Task: estimate the GGA-PBE result for Ge₂HfN₄ (#6) (remark: doubtful: it includes the strain energy of another functional's geometry).
Answer: formation energy per atom -0.4 eV atom⁻¹

Task: estimate the GGA-PBE result for PbZn3Se2Te2 (R3m).
Answer: formation energy per atom -0.3 eV atom⁻¹